Simulation summary

Calculations on NiPdPt₂Si₄ (Pm) with BLYP yield a DOS near EF (about ±0.2 eV) of 0.294 states/eV per atom.
With DFT-r2SCAN, we obtain for Gd2Co2B3C (P1) (at 3 GPa) a DOS near EF (about ±0.2 eV) of 0.417 states/eV per atom, a spin polarization around the Fermi energy of 18.54 % and a largest on-site spin moment of 7.023 μ_B.
With DFT (LDA), we obtain for GaNiSc₂ (P4/mmm) a DOS near EF (about ±0.2 eV) of 0.622 states/eV per atom and a mean Fermi velocity ⟨vF⟩ of 3.667 10⁵ m/s.
With DFT-r2SCAN, we obtain for Co₄Cu₃Ti (I4/mmm) (at 9 gigapascals) (remark: doubtful) a DOS near EF (about ±0.2 eV) of 0.501 states/eV per atom, a spin polarization around the Fermi energy of -44.67 % and a largest on-site spin moment of 1.628 μ_B.
With DFT-PBEsol, we obtain for AlMn₂ (I4/mmm) ((110) biaxial strain, ε = -1%) a DOS near EF (about ±0.2 eV) of 0.859 states/eV per atom, a mean Fermi velocity ⟨vF⟩ of 2.266 10⁵ m/s, a strain energy of 3.258 meV per atom and an avg. in-plane stress (+ = tension) of -4.770 GPa.
With OFR2, we obtain for BaSrSi4 (P2/m) a DOS near EF (about ±0.2 eV) of 0.210 states/eV per atom.
Calculations on IrPd₃ (P6₃/mmc) with DFT-PBEsol yield a DOS near EF (about ±0.2 eV) of 1.800 states/eV per atom.
Calculations on NiTaNb2W4 (C2/m) (-2% biaxial strain in the (001) plane) with vdW-DF3-opt2 yield a DOS near EF (about ±0.2 eV) of 0.785 states/eV per atom.
With WC, we obtain for AlCSc₂Y (P4/mmm) a DOS near EF (about ±0.2 eV) of 0.293 states/eV per atom.
With DFT-r2SCAN, we obtain for Mg₂Ni₂Si₃ (C2/m) (under uniaxial strain of +2% in the [100] direction, other dimensions fixed) a DOS near EF (about ±0.2 eV) of 0.284 states/eV per atom, a strain energy of 3.258 meV per atom and a σ_uniaxial (tensile > 0) of 3.746 GPa.
Calculations on Mo₅N₃V (P3m1) with DFT-HSE06 yield a DOS near EF (about ±0.2 eV) of 0.406 states/eV per atom.
Calculations on N₄Ti₅ (R3̄m) (in the unit cell of Hf₅N₄) with DFT-PBEsol (remark: doubtful: a control may not isolate what it is meant to, or may not be quite as described) yield a DOS near EF (about ±0.2 eV) of 0.669 states/eV per atom.
With DFT (LDA), we obtain for CuPSiTi (P4/nmm) (in the unit cell of ZrCuSiP) a DOS near EF (about ±0.2 eV) of 0.282 states/eV per atom.
Calculations on AlBaGa₂Zn (Imm2) with r2SCAN+SOC yield a DOS near EF (about ±0.2 eV) of 0.337 states/eV per atom.
With DFT-r2SCAN, we obtain for NbAg2 (P6/mmm) a DOS near EF (about ±0.2 eV) of 0.266 states/eV per atom, a mean Fermi velocity ⟨vF⟩ of 5.666 10⁵ m/s, a Voigt–Reuss–Hill shear modulus of 65.95 GPa, a VRH Young's modulus of 172.4 GPa, an elastic stiffness c11 of 255.4 GPa and an elastic stiffness c12 of 106.4 GPa.
Calculations on Cu₄Pt₅Rh (P4/mmm) with DFT-HSE06 yield a DOS near EF (about ±0.2 eV) of 0.536 states/eV per atom.